r²SCAN predicts that a (110) slab of CoFeGaSi [F-43m, cubic] (thickness t = 3.9 Å) (remark: doubtful: the cells may be in different spin or electronic states, so their differences needn't come from the stated change) has an E_vac − EF of 4.66 eV.
rVV10 predicts that a neutral I vacancy (site 3 of 3) in Y2I3 [C2/m] (30-atom cell, I-rich) has a formation energy of 3.55 eV.
GGA-PBEsol gives a neutral Rh interstitial in Rh2Al3 [P-3m1] (30-atom cell) a mean density of states in a window of roughly ±0.4 eV centred on EF of 0.392 states/eV per atom.
optB86b-vdW gives Co2LaY [Amm2, orthorhombic] a mean density of states in a window of roughly ±0.2 eV centred on EF of 1.032 states/eV per atom and a mean magnitude of the group velocity on the Fermi surface of 1.727 10⁵ m/s.
GGA-PBEsol gives the (010) surface of Ga2Al2PSb3 [Cm] (4.2 Å film) a VBM depth below vacuum of 5.14 eV.
GGA-PBEsol gives a (010) slab of NiRu4 [Immm, orthorhombic] (thickness t = 7.4 Å) a surface energy σ of 3.26 J m⁻².
r²SCAN predicts that a (100) slab of Ga3TaV4 [Immm, orthorhombic] (thickness t = 8.5 Å) has a surface energy σ of 2.19 J m⁻².
GGA-PBEsol gives Mo substituting for W in WMnRu2 [Fm-3m] (1 in 8) a lattice parameter a of 6.067 angstrom, a ⟨d⟩ from the doped site to its 8 NNs of 2.636 angstrom and an atomic volume change ΔΩ/Ω0 of -0.107 %.
HSE predicts that the point defect Be_Pt in pyrite platinum pernitride (substituted fraction x = 1/8) has a calculated largest energy gap near the Fermi level of 1.780 eV and a calculated E_LUMO − E_HOMO of 0.000 eV.
SOGGA gives a (010) slab of Cd2Hg2S5Zn [Cm, monoclinic] (thickness t = 8.1 Å) (remark: doubtful: it includes the strain energy of another functional's geometry) a surface energy σ of 0.33 J m⁻².
GAM predicts that LaPt [Cmcm, orthorhombic] has a mean density of states in a window of roughly ±0.2 eV centred on EF of 0.821 states/eV per atom and a mean magnitude of the group velocity on the Fermi surface of 4.589 10⁵ m/s.
r²SCAN-L gives the neutral point defect V_Cr in CrTa4W [P4/mmm, tetragonal] (supercell of 24 atoms) a mean density of states in a window of roughly ±0.4 eV centred on EF of 1.025 states/eV per atom.
r²SCAN predicts that the neutral point defect V_Ga in C2GaZr4 [Cmcm, orthorhombic] (supercell of 42 atoms) has an average outward displacement of the defect's nearest neighbors of -0.080 angstrom and a maximum atomic displacement in the host lattice of 0.145 angstrom.
r²SCAN gives Si substituting for Cu in Cu2HgSnTe4 [I-42m] (1 in 8) a lattice parameter a of 6.294 angstrom, a length of lattice vector c of 12.57 angstrom, a ⟨d⟩ from the doped site to its 4 NNs of 2.710 angstrom and an atomic volume change ΔΩ/Ω0 of 2.763 %.
LDA predicts that the point defect Si_P (site 4 of 5) in Al4In4P5Sb3 [Pm, monoclinic] (substituted fraction x = 1/10) has a calculated E_LUMO − E_HOMO of 0.000 eV.
GGA-PBEsol predicts that the neutral point defect V_Cu (site 1 of 4) in Cu8In3Mg [P3m1, trigonal] (supercell of 36 atoms) has a mean density of states in a window of roughly ±0.4 eV centred on EF of 0.296 states/eV per atom.